Crystal	Space group	System	Theory	Remark	Result
bare TiN(100)	-	reaction MoO2Cl2 → MoO2Cl* + Cl* at a full inhibitor layer of benzenethiol (bound by PhSH → C6H5S* + ½ H2; 2.8 per nm²), 1.78 nm² cell, gas at 10 Pa	transition-state theory on r2SCAN+rVV10	not checked against measurements; from a constrained structure, not a true saddle; the inhibitors move aside, over an unknown barrier; with estimated vibrations	log10 of the reverse rate constant in s⁻¹ (400 °C) 11.1; log10 of the forward rate per site in s⁻¹, ignoring the reverse reaction (400 °C) 4.2
a-SiO2 (4.1 OH/nm²)	-	reaction O-H* + Mo(cht)(CO)3 → O-Mo(CO)3(cht·H)* (Mo(cht)(CO)3 = tricarbonyl(cycloheptatriene)molybdenum) at a full inhibitor layer of bis(dimethylamino)dimethylsilane (bound by SiMe2(NMe2)2 + H* → SiC4H12N* + C2H7N; 2.1 per nm²), less one molecule per cell,, lateral cell area: 1.45 nm²	HSE06-D3(BJ)//r2SCAN+rVV10	not checked against measurements; a lower path may exist; one patch of a glass that a learned potential made; the reference layer relaxed to a lower form; the slab has a lower form	transition-state energy (relative to the separated reactants) 0.78 eV; activation barrier (from the adsorbed state) 1.64 eV; shift of the transition-state energy by the inhibitor (inhibited less uninhibited surface, each at its best site) 0.80 eV
surface reaction Rh(CH3CH(CH2)CH3)F2(ads) → RhF2(ads) + CH3CH(CH2)CH3(ads) on RhAl(110) with mixed Al/Rh termination	-	-	r2SCAN+rVV10//rev-vdW-DF2	this method puts whole depositions too far uphill	reaction energy (each species adsorbed separately) 0.45 eV
gaseous Hf(NEt2)	-	name: (diethylamido)hafnium	binary-encounter-Bethe (BEB) theory on Hartree-Fock orbitals with an ωB97M-V threshold	not checked against measurements; Hartree-Fock's electronic state may differ from DFT's	electron-impact ionization rate coefficient (Maxwellian electrons, kT = 2 eV) 3.2e-15 m³/s; electron-impact ionization rate coefficient (Maxwellian electrons, kT = 3 eV) 1.3e-14 m³/s; electron-impact ionization rate coefficient (Maxwellian electrons, kT = 5 eV) 4.9e-14 m³/s; electron-impact ionization rate coefficient (Maxwellian electrons, kT = 10 eV) 1.8e-13 m³/s
gas-phase reaction Ti(NMe2)3(OiPr) → Ti(NMe2)3 + OiPr	-	-	a collision-limit estimate on PBE0-D3(BJ)	not checked against measurements	log10 of an upper bound on the high-pressure rate constant in s⁻¹ (200 °C) -27.8; log10 of an upper bound on the high-pressure rate constant in s⁻¹ (300 °C) -19.6; log10 of an upper bound on the high-pressure rate constant in s⁻¹ (400 °C) -13.7
gaseous MoO2F	-	10 Pa partial pressure, N2 buffer gas at 100 Pa	unimolecular rate theory on PBE0-D3(BJ)	the same calculation in ωB97M-V missed its lab check on main-group rates	log10 of an upper bound on the total one-step unimolecular decomposition rate in s⁻¹ (100 °C) -63.6; log10 of an upper bound on the total one-step unimolecular decomposition rate in s⁻¹ (200 °C) -47.4; log10 of an upper bound on the total one-step unimolecular decomposition rate in s⁻¹ (300 °C) -36.9; log10 of an upper bound on the total one-step unimolecular decomposition rate in s⁻¹ (400 °C) -29.6
polar orthorhombic Hf0.5Zr0.5O2 whose cation sites are 12.5% Al and 6.25% Ti, with 3.12% of the O sites vacant to compensate	-	unstressed, a single quasi-random Hf13Zr13Al4Ti2O62 supercell, uniform P reversal in which polar and spacer layers trade places	DFT-LDA	the same calculation in r2SCAN+rVV10 missed its lab check; a more distorted form of the stress-free polar phase is lower; real films switch at far lower fields	intrinsic coercive field from the path's steepest slope (forward) 9.3 MV/cm; intrinsic coercive field from the path's steepest slope (backward) 6.8 MV/cm
H/Si0.5Ge0.5(100)-(2×1) with two H per dimer (one on each atom)	-	band of the Ge-H stretch of GeH bonded to Ge and two Si (one mode per cell) at the reacting site before the step Si-H* + Hf(NMe2)4 → Si-Hf(NMe2)3* + HNMe2, lateral cell size 1.2 nm²	DFT (PBEsol)	one random arrangement of the alloy	mean length of the stretching bonds 1.547 Å
C	Fd-3m	O on C's site, charge +1, spin 1/2, about C3v symmetry	HSE06 hybrid DFT	-	net spin on all the C atoms 0.92 electrons; net spin on all the O atoms 0.08 electrons
gas-phase abstraction Ru(cymene)(chd) + OH → Ru(cyclo[C(CH(CH3)2)CHCHC(CH2)CHCH])(chd) + H2O	-	chd: 1,3-cyclohexadiene, cymene: p-cymene	ωB97X-D3(BJ)	-	activation entropy at 298 K and 1 bar (from separated reactants, doublet path) -160.7 J/(mol K); zero-point contribution to the activation enthalpy (from separated reactants, doublet path) -0.6 kJ/mol
beta-Si3N4	P63/m	native N interstitial (N_i), charge state 0, C1 symmetry, close to Cs	r2SCAN meta-GGA	-	bond length N-N (at the defect) 1.316 Å; net spin moment 1 μB
isolated neutral Rb–Mo atom pair	-	lowest state found, φ defined by V(r) = (Z_1Z_2e²/4πε_0r)φ(r)	scalar-relativistic r2SCAN	not checked against measurements	screening function (0.3 Å apart) 0.129; screening function (0.4 Å apart) 0.0810; screening function (0.45 Å apart) 0.0659; screening function (0.5 Å apart) 0.0523; screening function (0.6 Å apart) 0.0343; screening function (0.7 Å apart) 0.0239
gas-phase reaction CH3Cl → CH3 + Cl	-	-	r2SCAN-D4//PBE0-D3(BJ)	-	bond dissociation enthalpy at 298 K 334.4 kJ/mol
Au_5 cluster adsorbed on Mo(110)	-	minimum-energy surface-parallel geometry	r2SCAN+rVV10	-	shortest Au-Au distance within the cluster 2.75 Å; shortest distance to a surface Mo atom 2.67 Å; net Bader charge on the cluster -2.47 e; net Hirshfeld spin moment on the cluster 0.0 μB; adhesion energy against the free cluster frozen in this shape (positive if bound) 14.63 eV
CH3CH(C)NC(CH3)O(a) → CH3C(O)N(a) + CH3CHC(a) on the cobalt (0001) surface	-	-	r2SCAN+rVV10//rev-vdW-DF2	the same calculation in rev-vdW-DF2 missed its lab check	activation barrier from the adsorbed reactant 0.70 eV
cubic AlSb	F-43m	intrinsic-type stacking fault on the (111) plane, ε∥ = −2% (biaxial, in-plane, tension positive)	LDA on r2SCAN geometries	not checked against measurements	fault energy 13.0 mJ/m²
InMe2Cl adsorbed on hydroxylated α-Al2O3(0001), with 15.3 bridging OH per nm²	-	molecular adsorption, coverage 0.73 nm⁻²	r2SCAN+rVV10	not checked against measurements; counts from the monomer, though the vapour can be largely dimers	adsorption energy (negative if bound) -1.70 eV
cubic InP	F-43m	30° Shockley partial dislocation, Burgers vector 1/6⟨112⟩, line along ⟨110⟩, glide plane (111), core structure: glide set, unreconstructed, dipole array with cores 20 Å apart	HSE06 on r2SCAN geometries	not checked against measurements; the cell has little or no gap, so it may not be converged	line energy (core, elastic and stacking fault parts, mean of the In and P cores) 0.422 eV/Å
P42/nmc tetragonal Hf0.5Zr0.5O2, Al on 6.25% of cation sites, compensating O vacancies on 1.56% of O sites	-	Hf15Zr15Al2O63 SQS supercell, one configuration, matched to the polar phase's (111) plane at 0% biaxial strain, own lowest-energy orientation	r2SCAN+rVV10	the tetragonal cell is distorted, and is tetragonal only on average	effective coordination number of O 3.1; mean bond length of O 2.109 Å
gaseous MnMe(CO)3	-	name: tricarbonyl(methyl)manganese	PBE0-D3(BJ)//ωB97X-D3(BJ)	not checked against measurements; a ground state's spin is unsure	vertical ionization energy 8.39 eV; adiabatic ionization energy 6.78 eV
Ga2O3 with an amorphous structure	-	O atom (bonded to 3 Ga; 3.90 Å from the defect) at an O vacancy holding one H (charge +1; as H on metal; the missing O was bonded to 3 Ga; nearest metals Ga at 1.8 Å, Ga at 2.0 Å, Ga at 2.3 Å, Ga at 3.1 Å and Ga at 3.2 Å)	r2SCAN meta-GGA	such values missed their lab check; a learned potential made the glass	quadrupole coupling C_Q of ¹⁷O 4.51 MHz; field-gradient asymmetry η 0.36
Ta3 cluster on freestanding monolayer MoS2 with one in 16 top S atoms missing	-	best structure from the search, no reaction with the substrate	DFT (PBEsol)	the same calculation in r2SCAN+rVV10 missed its lab check; each separated part has a vacancy of its own; rests on an intact structure that is metastable against reacting with the surface; the program warned about an electronic state; the flat form isn't level	energy to detach one atom as an isolated adatom -0.15 eV
cubic Rh	Fm-3m	freestanding 1.76 nm thick membrane with (111) surface orientation, made, slab of 8 atomic layers, ordered F adlayer (8 atoms/nm²) on the top surface, 300 K, transport along [1-21]	PBEsol on rescaled r2SCAN geometries	not checked against measurements	ballistic conductance per width (Fermi level shifted by -0.2 eV) 37.9 G₀/nm; ballistic conductance per width (Fermi level shifted by -0.1 eV) 37.1 G₀/nm; ballistic conductance per width (Fermi level shifted by +0.1 eV) 34.9 G₀/nm; ballistic conductance per width (Fermi level shifted by +0.2 eV) 36.5 G₀/nm
H-terminated Si(100)-(2×1) (one H per dimer atom)	-	band of the rock of CH3 bonded to O (4 modes per cell) at the reacting site after the step Si-H* + Si(nPr)(OMe)3 → Si-Si(nPr)(OMe)2* + MeOH, lateral cell size 1.2 nm²	DFT (PBEsol)	not checked against measurements; the product may have lower forms; rough, from few k-points	infrared intensity (per cell, summed over both in-plane directions) 230 km/mol
the reaction CH3C(C)O* → CH3CC* + O* on Cu(111)	-	-	rev-vdW-DF2	this method missed its lab check	activation barrier from the adsorbed reactant 1.14 eV
reaction Ir(MeCp)(chd)* → Ir(cyclo[C(CH2)CHCHCHCH])(chd)* + H* on Ir(111) precovered with 5.0 O per nm²	-	1.61 nm² cell, chd: 1,3-cyclohexadiene	r2SCAN+rVV10//rev-vdW-DF2	the same calculation in rev-vdW-DF2 missed its lab check on clean surfaces' barriers; any barrier to entering the layer is left out	energy of the transition state relative to the gas-phase reactant -1.03 eV
single Al adatom on Ru(0001), with a quarter layer of O in hcp hollows (2×2)	-	no chemical reaction with the support	DFT (PBEsol)	the same calculation in r2SCAN+rVV10 missed its lab check	binding energy against the free atom (positive if bound) 4.10 eV
cubic GaAs	-	Ti_i migration, path: the lowest for long-range travel, charge +1	r2SCAN meta-GGA	this method missed its lab check	migration barrier at a hydrostatic volume change of -1.5% 1.614 eV; migration barrier at a hydrostatic volume change of +1.5% 1.454 eV; migration barrier at -2% biaxial strain in the (001) plane in the most favourable orientation 1.635 eV; migration barrier at +2% biaxial strain in the (001) plane in the most favourable orientation 1.380 eV; migration barrier at -1% strain under uniaxial stress along [110] in the most favourable orientation 1.533 eV; migration barrier at +1% strain under uniaxial stress along [110] in the most favourable orientation 1.480 eV
SiHCl3 adsorbed on Si-terminated TaSi2(10-12)	-	-	detailed balance with unit sticking on optB88-vdW//rev-vdW-DF2	the same calculation in rev-vdW-DF2 missed its lab check on binding energies; some starts fell apart, so it may be short-lived	log10 of the desorption rate constant in s⁻¹ (200 °C) 11.1; log10 of the desorption rate constant in s⁻¹ (300 °C) 11.8; log10 of the desorption rate constant in s⁻¹ (400 °C) 12.3
bare Pnma-NiSi(010) (shortest cell edge along b)	-	F atom (bonded to W, and to Si of the surface; F-W 2.25 Å, F-surface Si 1.68 Å) of intact adsorbed WF6, adsorbate coverage of 0.89 per nm²	r2SCAN ΔSCF on r2SCAN+rVV10 geometries	not checked against measurements; the thin slab distorts; the surface is metastable, as it has a lower form; partly dissociated, with a bond stretched by over 18%; at best metastable, as a reacted form is lower	core-level F 1s binding-energy shift (relative to F bonded to W in gaseous WF6, after adding the adsorbate-free surface's work function) -2.64 eV; initial-state part of the F 1s shift (relative to F bonded to W in gaseous WF6, after adding the adsorbate-free surface's work function) -0.32 eV; final-state (screening) part of the F 1s shift (relative to F bonded to W in gaseous WF6, after adding the adsorbate-free surface's work function) -2.32 eV
surface reaction SiHF3* → SiHF2* + F* on the Si-terminated IrSi(011) surface (axes b < a < c)	-	-	r2SCAN+rVV10//rev-vdW-DF2	the same calculation in rev-vdW-DF2 missed its lab check; the path may rise further; only an estimate, as no saddle converged; further bonds break past the saddle	activation barrier from the adsorbed reactant 0.05 eV; energy of the transition state relative to the gas-phase reactant -0.27 eV
cubic Al	Fm-3m	N interstitial at the (111) CTB, ΔE = E(site) − E(most stable bulk site)	PBEsol on rescaled r2SCAN geometries (VASP)	not checked against measurements	site energy (1.7 Å from the fault's middle, beside 4 Al) -0.009 eV